* tetragonal Mg2CuAl (space group P4mm): r2SCAN meta-GGA average volume per atom 17.3 Å^3/atom
* CoRuF6 (space group R-3): r2SCAN+U magnetic moment 0.00 μB per atom
* Y3Rh9Sn3B2 (space group P-62m): r2SCAN meta-GGA (remark: metallic, and in good metals electrons carry most of the heat) B/G 2.31, longitudinal wave velocity 5.38 km/s, shear sound velocity 2.82 km/s, average speed of sound 3.15 km/s, characteristic Debye temperature Θ 374 K, κ_min 0.97 W/(m·K)
* trigonal Cs3NaMn2Cl9 (space group P-3m1): r2SCAN+U+rVV10 Mn–Cl nearest-neighbor distance 2.41 Å, Na–Cl nearest-neighbor distance 2.71 Å, Cs–Cl nearest-neighbor distance 3.55 Å